Calculated properties

r²SCAN predicts that AuCu₂InSe₄Ti (P4̄2m, tetragonal) has a volume per atom of 25 Å^3/atom.

rVV10 predicts that Br₄C₆O₆Ru₂ (C2/m, monoclinic) has a volume per atom of 19 Å^3/atom.